{"compound": "zinc blende ZnO", "system": "+3% biaxial strain parallel to (111)", "method": "PBE+D4+U", "calculated smallest valence-to-conduction band gap at the same k-point [eV]": 1.599, "experiment": "unstrained ZnO (zinc blende, F-43m): band gap = 3.27 eV"}
{"compound": "zinc blende ZnS", "space_group": "F-43m, No. 216", "system": "-2.4% uniaxial deformation along [111], cell otherwise fixed", "method": "DFT-HSE06", "calculated smallest valence-to-conduction band gap at the same k-point [eV]": 3.488, "experiment": "unstrained ZnS (β, F-43m): band gap = 3.6 eV (0 K)"}
{"compound": "3C-SiC", "space_group": "F-43m", "system": "+3% uniaxial strain along [111]", "method": "GW (G0W0@PBE)", "calculated smallest valence-to-conduction band gap at the same k-point [eV]": 5.362, "experiment": "unstrained SiC (cubic, F-43m): smallest direct gap = 6.0 eV (300 K)"}
{"compound": "antifluorite K2Te", "system": "+2% uniaxial deformation along [001], cell otherwise fixed", "method": "WC", "calculated smallest valence-to-conduction band gap at the same k-point [eV]": 2.313}
{"compound": "cubic NaO4Cl", "method": "DFT-PBE", "calculated smallest valence-to-conduction band gap at the same k-point [eV]": 4.471}
{"compound": "Cd2HgS2Se", "space_group": "I-4m2", "method": "PBE0@PBE", "calculated smallest valence-to-conduction band gap at the same k-point [eV]": 1.832}
{"compound": "zinc blende GaSb", "method": "DFT-r2SCAN", "calculated smallest valence-to-conduction band gap at the same k-point [eV]": 0.390, "experiment": "band gap = 0.68 eV (300 K)"}
{"compound": "Zn2STe", "space_group": "P-4m2, No. 115", "system": "+3.6% equibiaxial strain in (001), other strain components zero", "method": "DFT (LDA)", "calculated smallest valence-to-conduction band gap at the same k-point [eV]": 0.783}
{"compound": "zinc-blende AlAs", "space_group": "F-43m", "system": "+0.8% biaxial strain in the (111) plane", "method": "HSE03", "calculated smallest valence-to-conduction band gap at the same k-point [eV]": 2.485, "experiment": "unstrained AlAs (F-43m): smallest direct gap = 3.02 eV (300 K)"}
{"compound": "NaCl-type LiI", "system": "at 1 GPa", "method": "GW (G0W0@PBE)", "calculated smallest valence-to-conduction band gap at the same k-point [eV]": 6.117, "experiment": "LiI (Fm-3m) at ambient pressure: band gap = 5.9 eV"}
{"compound": "InAlO3", "space_group": "R3m, No. 160", "method": "DFT-PBE", "calculated smallest valence-to-conduction band gap at the same k-point [eV]": 2.272}
{"compound": "wurtzite GaN", "space_group": "P6_3mc, No. 186", "system": "-3% biaxial strain parallel to (0001)", "method": "HSE06@PBE", "calculated smallest valence-to-conduction band gap at the same k-point [eV]": 3.321, "experiment": "unstrained GaN (wurtzite, P63mc): band gap = 3.4 eV (at Γ)"}
{"compound": "Ca3BN3", "space_group": "P4/mmm, No. 123", "system": "-3.6% biaxial strain parallel to (001)", "method": "PBE+rVV10L", "calculated smallest valence-to-conduction band gap at the same k-point [eV]": 0.415}
{"compound": "InAlN2", "space_group": "R3m, No. 160", "system": "-1.5% biaxial strain parallel to (0001)", "method": "r²SCAN+rVV10", "calculated smallest valence-to-conduction band gap at the same k-point [eV]": 1.152, "experiment": "Al0.5In0.5N (alloy, wurtzite, P63mc): optical gap = 2.56 eV (film, sputtered on sapphire, degenerate n-type 10^20-10^21 cm-3, Burstein-Moss shifted)"}
{"compound": "MgCdS2", "space_group": "P-4m2, No. 115", "system": "+1% biaxial strain parallel to (001)", "method": "HSE06@PBE", "calculated smallest valence-to-conduction band gap at the same k-point [eV]": 3.111}
{"compound": "NaCl-type CaSe", "system": "+2.25% uniaxial deformation along [001], cell otherwise fixed", "method": "GW (G0W0@PBE)", "calculated smallest valence-to-conduction band gap at the same k-point [eV]": 4.644, "experiment": "unstrained CaSe (NaCl type, Fm-3m): smallest direct gap = 4.9 eV (single crystal, 2 K, direct gap at X point)"}
{"compound": "NiSi3P4", "space_group": "I-42m, No. 121", "system": "-3% biaxial strain parallel to (001)", "method": "BLYP", "calculated smallest valence-to-conduction band gap at the same k-point [eV]": 0.719}
{"compound": "HfNiGe", "space_group": "F-43m, No. 216", "system": "-3.6% equibiaxial strain in (001), other strain components zero", "method": "HSE03", "calculated smallest valence-to-conduction band gap at the same k-point [eV]": 1.334}
{"compound": "AlB3N4", "space_group": "P-4m2, No. 115", "method": "DFT (LDA)", "calculated smallest valence-to-conduction band gap at the same k-point [eV]": 3.416}
{"compound": "CaZn2P2", "space_group": "P-3m1, No. 164", "system": "uniaxial strain ∥ [0001]: -1%", "method": "DFT-PBEsol", "calculated smallest valence-to-conduction band gap at the same k-point [eV]": 0.960}
{"compound": "rock salt CsF", "method": "PW91", "calculated smallest valence-to-conduction band gap at the same k-point [eV]": 5.806}
{"compound": "K4CdSb2", "space_group": "R-3m, No. 166", "system": "in the K4CdAs2 lattice", "method": "DFT-r2SCAN", "calculated smallest valence-to-conduction band gap at the same k-point [eV]": 1.550}
{"compound": "In2ScN3", "space_group": "P-3m1", "system": "on the lattice of In2AlN3", "method": "DFT-HSE06", "calculated smallest valence-to-conduction band gap at the same k-point [eV]": 2.828}
{"compound": "K2PtBr4", "space_group": "P4/mmm, No. 123", "system": "-1% biaxial strain parallel to (001)", "method": "DFT-r2SCAN", "calculated smallest valence-to-conduction band gap at the same k-point [eV]": 1.721}
{"compound": "antifluorite K2Se", "space_group": "Fm-3m", "system": "at 4 GPa", "method": "DFT-HSE06", "calculated smallest valence-to-conduction band gap at the same k-point [eV]": 3.708}
{"compound": "CaCN2", "space_group": "R-3m", "method": "GW (G0W0@PBEsol)", "calculated smallest valence-to-conduction band gap at the same k-point [eV]": 6.145}
{"compound": "CdInAlO4", "space_group": "R3m", "method": "PBE+D4+U", "calculated smallest valence-to-conduction band gap at the same k-point [eV]": 1.119}
{"compound": "ScGaN2", "space_group": "R-3m, No. 166", "method": "GW (G0W0@PBE)", "calculated smallest valence-to-conduction band gap at the same k-point [eV]": 4.061}
{"compound": "rock-salt PbTe", "space_group": "Fm-3m", "method": "DFT-PBE", "calculated smallest valence-to-conduction band gap at the same k-point [eV]": 0.714, "experiment": "smallest direct gap = 0.32 eV (rocksalt, 300 K, direct)"}
{"compound": "rock-salt BaSe", "space_group": "Fm-3m", "system": "-0.5% biaxial strain in the (001) plane", "method": "GW (G0W0@PBE)", "calculated smallest valence-to-conduction band gap at the same k-point [eV]": 3.229, "experiment": "unstrained BaSe (NaCl type, Fm-3m): smallest direct gap = 3.66 eV (single crystal, 2 K, direct gap at X point)"}
{"compound": "rock salt KCl", "space_group": "Fm-3m, No. 225", "method": "GW (G0W0@PBEsol)", "calculated smallest valence-to-conduction band gap at the same k-point [eV]": 8.113, "experiment": "band gap = 8.5 eV (NaCl structure, approximate value)"}
{"compound": "calcite-type LuBO3", "method": "PBE0@PBE", "calculated smallest valence-to-conduction band gap at the same k-point [eV]": 8.296}